Simulation summary

| compound | symmetry | functional | result |
|---|---|---|---|
| SnReO3 | R-3 | r2SCAN+rVV10 | elastic shear modulus 44 GPa; elastic modulus (E) 103 GPa |
| SrAlH5 | P212121, #19 | DD-RSH-CAM with spin-orbit coupling | theoretical bandgap 5.59 eV |
| CuFeSe2 | P-4m2 | HSEsol | net magnetization 0.00 μ_B/atom |
| CoV2Se4 | C2/m, #12 | DFT (r2SCAN) | ρ_calc 5.98 g/cc; E_compound − E_competing phases 19 meV atom⁻¹; cohesive energy 4.25 eV per atom |